Simulation summary

The (11-20) surface of ScSnO2 (space group R-3m) (8.0 Å film) was studied in MS1 (remark: doubtful: it includes the strain energy of another functional's geometry), where its surface formation energy equals 1.14 J m-2. Within r2SCAN meta-GGA, the (0001) surface of MoGe2 (space group P6222) (9.0 Å film) is found to have a work function Φ of 4.29 eV.